crystal & space group & theory & remark & enthalpy of mixing ΔH$_{mix}$ from the Pa$\bar{3}$ end members PtN$_{2}$ and PtP$_{2}$ [meV per atom] \\
\hline
Pt4P3N5 & R3 & rSCAN & doubtful: it includes the strain energy of another functional's geometry & -15.75 \\